DFT results

* the reaction Al(N(CH3)2)* → Al* + N(CH3)2* on Al-terminated γ-TiAl(110): RPBE//rev-vdW-DF2 forward barrier Ea,fwd, referenced to the adsorbed reactant 0.96 eV